the 4H polytype of SiC containing 10^19.5 B dopant atoms/cm³ after growth at 2200 °C in a 10^−1 bar hydrogen ambient with anion share 0.9 was studied in VASP (PBEsol with hybrid band edges) (remark: hydrogen from H2 or its compound with the anion, whichever gives it the lower chemical potential), where its common logarithm of the number of holes per cubic centimeter equals 16.82, its log10 of the number of compensating elementary charges per cm³ equals 17.18 and its dopant supersaturation equals -0.115 eV.